r²SCAN run on P-on-Al substitutional defect at a CsCl-type NiAl Σ5 (310)[001] symmetric tilt CSL boundary, GB solute coverage = 3.86 atoms nm⁻² (remark: the solute changed the boundary's structure) finished: d_min(P-Ni) = 2.22 Å, d_min(P-Al) = 2.39 Å, net Bader charge of the P solute atom = -0.89 e, change in grain boundary normal expansion with respect to the clean boundary = -0.15 Å